Simulation summary

1. Bi2NdO4Br (space group No. 123): r2SCAN meta-GGA (remark: 4f moments left out) magnetic moment 0.00 μB per atom
2. Ir2CaNaAs2 (space group No. 4), spin-unpolarized: r2SCAN meta-GGA formation enthalpy -0.57 eV/atom